Calculated properties

When TiCo2Ge in Fm-3m (-1% biaxial strain in the (110) plane) is calculated with PET-OMat-S (machine-learned potential), the lowest q = 0 optical phonon frequency ν_opt (minus sign if imaginary) is 183.8 cm^-1. When VHfS₂Se₂ in C2/m is calculated with r2SCAN+rVV10, the lowest q = 0 optical phonon frequency ν_opt (minus sign if imaginary) is 75.27 cm^-1. When AlAu₂Zn in P4/mmm is calculated with MACE-MPA-0 (machine-learned potential), the lowest q = 0 optical phonon frequency ν_opt (minus sign if imaginary) is 18.29 cm^-1. When GaY₃Se₂ in Immm (-1% biaxial strain in the (001) plane) is calculated with PET-OMAD-S (machine-learned potential), the lowest q = 0 optical phonon frequency ν_opt (minus sign if imaginary) is 84.49 cm^-1. When Na₃TeF in Pm3̄m (-2.4% biaxial strain in the (001) plane) is calculated with r2SCAN, the lowest q = 0 optical phonon frequency ν_opt (minus sign if imaginary) is 116.2 cm^-1. When In4AlP3Sb2 in Imm2 (at 4 GPa) is calculated with r2SCAN, the lowest q = 0 optical phonon frequency ν_opt (minus sign if imaginary) is 27.46 cm^-1. When In3GaP4 in Pm is calculated with PET-MAD-S 1.6+D3(BJ) (machine-learned potential), the lowest q = 0 optical phonon frequency ν_opt (minus sign if imaginary) is 54.51 cm^-1. When Ag2ZnGeS2Se2 in Fmm2 is calculated with PBEsol, the lowest q = 0 optical phonon frequency ν_opt (minus sign if imaginary) is 36.81 cm^-1. We ran HSE06 on AuPdCa₂ in Fm3̄m (+0.5% biaxial strain in the (110) plane) and found that its lowest q = 0 optical phonon frequency ν_opt (minus sign if imaginary) is 45.55 cm^-1. We ran PET-MAD-S 1.6 (machine-learned potential) on AlMoN₂ in P3m1 and found that its lowest q = 0 optical phonon frequency ν_opt (minus sign if imaginary) is 170.3 cm^-1. When ZnCd4S2Se3 in R3m is calculated with PET-MAD-S 1.6 (machine-learned potential), the lowest q = 0 optical phonon frequency ν_opt (minus sign if imaginary) is 24.89 cm^-1. When Mg₂SrCs₂S₄ in C2/m (+1.6% biaxial strain in the (001) plane, other dimensions held) is calculated with MACE-MPA-0+D3(BJ) (machine-learned potential), the lowest q = 0 optical phonon frequency ν_opt (minus sign if imaginary) is 37.71 cm^-1. When 1T-hafnium diselenide (+4.5% shear strain between [1-100] and [0001]) is calculated with MACE-MPA-0+D3(BJ) (machine-learned potential), the lowest q = 0 optical phonon frequency ν_opt (minus sign if imaginary) is 121.0 cm^-1. When VSiGe in P3₂12 is calculated with HSE06, the lowest q = 0 optical phonon frequency ν_opt (minus sign if imaginary) is 135.0 cm^-1. When Mo₄Ti in R3̄m is calculated with PBEsol, the lowest q = 0 optical phonon frequency ν_opt (minus sign if imaginary) is 203.8 cm^-1. We ran PET-OMAD-S+D3(BJ) (machine-learned potential) on HgHBr in P1 (on the lattice of HgHI) and found that its lowest q = 0 optical phonon frequency ν_opt (minus sign if imaginary) is 10.01 cm^-1.